Task: estimate the HSE result for a pair made of a fluorine-for-oxygen substitution and a nitrogen-for-oxygen substitution (F_O–N_O) in θ-Al₂O₃ (charge -1, spin 1/2, on the O site with 3 Al at a mean 1.83 Å and the O site with 4 Al at a mean 1.93 Å, about C1 symmetry, nucleus: O with 4 Al at 1.80 to 1.98 Å, 1.8 Å from the atom with the most spin) (remark: this charge is never the stable one).
Answer: net p spin on the atom (in its PAW sphere) 0.020 electrons

Q: What does HSE give for a pair made of an iron-for-gallium substitution and a zinc-for-gallium substitution (Fe_Ga–Zn_Ga) in beta-Ga₂O₃ (charge 0, spin 2, on the Ga site with 4 O at a mean 1.84 Å and the Ga site with 6 O at a mean 2.00 Å, about C1 symmetry, nucleus: O with 1 Fe at 1.75 Å, 1 Zn at 2.03 Å and 1 Ga at 2.05 Å, 1.75 Å from the atom with the most spin)?
A: The net p spin on the atom (in its PAW sphere) is 0.026 electrons.

Task: estimate the HSE result for Zn on Al's site next to a vacancy of Al in wurtzite AlN (P63mc) (charge -1, spin 3/2, about Cs symmetry, nucleus: N with 3 Al at 1.86 to 1.89 Å, 3.49 Å from the atom with the most spin, mean of 2 alike).
Answer: net p spin on the atom (in its PAW sphere) 0.484 electrons

Q: What does HSE give for a pair made of a silicon-for-zirconium substitution and a tantalum-for-zirconium substitution (Si_Zr–Ta_Zr) in monoclinic ZrO₂ (charge 0, spin 1/2, about C1 symmetry, nucleus: O with 3 Zr at 2.08 to 2.14 Å, 2.79 Å from the atom with the most spin) (remark: this charge is never the stable one)?
A: The net p spin on the atom (in its PAW sphere) is 0.021 electrons.

Q: What does HSE give for a pair made of a nitrogen-for-oxygen substitution and a nitrogen-for-oxygen substitution (N_O–N_O) in rutile GeO₂ (charge +1, spin 1/2, about C1 symmetry, nucleus: O with 3 Ge at 1.85 to 1.93 Å, 2.43 Å from the atom with the most spin) (remark: this charge is never the stable one)?
A: The net p spin on the atom (in its PAW sphere) is 0.018 electrons.

Task: estimate the HSE result for a scandium-for-hafnium substitution (Sc_Hf) in Hf1 O4 Zr1 (No. 7) (polar orthorhombic phase, Hf and Zr in alternate (001) planes, charge +1, spin 1, about C1 symmetry, nucleus: O with 2 Hf at 2.02 to 2.23 Å and 1 Zr at 2.17 Å, 2.56 Å from the atom with the most spin) (remark: a lower, rearranged state exists).
Answer: net p spin on the atom (in its PAW sphere) 0.082 electrons

Q: What does HSE give for a pair made of a carbon-for-nitrogen substitution and a carbon-for-nitrogen substitution (C_N–C_N) in sinoite (Si₂N₂O) (charge 0, spin 1, about C1 symmetry, nucleus: O with 2 Si at 1.62 Å, 2.77 Å from the atom with the most spin)?
A: The net p spin on the atom (in its PAW sphere) is 0.020 electrons.

Q: What does HSE give for a pair made of a fluorine-for-oxygen substitution and a sulfur-for-oxygen substitution (F_O–S_O) in α-quartz SiO₂ (charge 0, spin 1/2, about C1 symmetry, nucleus: O with 2 Si at 1.61 to 1.62 Å, 1.62 Å from the atom with the most spin) (remark: this charge is never the stable one)?
A: The net p spin on the atom (in its PAW sphere) is 0.046 electrons.

Task: estimate the HSE result for a lead-for-hafnium substitution (Pb_Hf) in baddeleyite-type HfO₂ (charge -1, spin 1/2, about C1 symmetry, nucleus: O with 2 Hf at 2.02 to 2.04 Å and 1 Pb at 2.29 Å, 2.29 Å from the atom with the most spin) (remark: this charge is never the stable one).
Answer: net p spin on the atom (in its PAW sphere) 0.050 electrons

Task: estimate the HSE result for a pair made of a calcium-for-gallium substitution and a magnesium-for-gallium substitution (Ca_Ga–Mg_Ga) in wurtzite GaN (No. 186) (charge 0, spin 1, about C1 symmetry, nucleus: N with 2 Ga at 1.93 Å, 1 Mg at 2.09 Å and 1 Ca at 2.23 Å, with the most spin).
Answer: net p spin on the atom (in its PAW sphere) 0.516 electrons

Task: estimate the HSE result for an iron-for-hafnium substitution (Fe_Hf) in zircon-type HfSiO₄ (charge +1, spin 7/2, about C1 symmetry, nucleus: O with 1 Si at 1.63 Å, 1 Fe at 1.98 Å and 1 Hf at 2.26 Å, 1.98 Å from the atom with the most spin).
Answer: net p spin on the atom (in its PAW sphere) 0.082 electrons

Task: estimate the HSE result for a pair made of a carbon-for-boron substitution and a carbon-for-nitrogen substitution (C_B–C_N) in c-BN (charge +1, spin 1/2, about Cs symmetry, nucleus: N with 4 B at 1.54 to 1.59 Å, 2.59 Å from the atom with the most spin, mean of 2 alike).
Answer: net p spin on the atom (in its PAW sphere) 0.041 electrons

Q: What does HSE give for a pair made of a sodium-for-magnesium substitution and a sodium-for-magnesium substitution (Na_Mg–Na_Mg) in periclase (MgO) (charge -1, spin 1/2, about C2v symmetry, nucleus: O with 6 Mg at 2.11 to 2.19 Å, 2.64 Å from the atom with the most spin) (remark: HSE06, which gave the structure, may spread the hole too far)?
A: The net p spin on the atom (in its PAW sphere) is 0.172 electrons.

Q: What does HSE give for Ge on La's site next to a vacancy of O in hexagonal La2O3 (P-3m1) (charge 0, spin 1/2, on the O site with 4 La at a mean 2.39 Å, about Cs symmetry, nucleus: O with 4 La at 2.32 to 2.57 Å, part of the defect, 3.39 Å from the atom with the most spin) (remark: this charge is never the stable one)?
A: The net p spin on the atom (in its PAW sphere) is 0.010 electrons.

Task: estimate the HSE result for a pair made of a fluorine-for-oxygen substitution and a nitrogen-for-oxygen substitution (F_O–N_O) in rutile SnO₂ (No. 136) (charge +1, spin 1/2, about C2v symmetry, nucleus: N with 3 Sn at 2.09 to 2.15 Å, part of the defect and with the most spin).
Answer: net p spin on the atom (in its PAW sphere) 0.593 electrons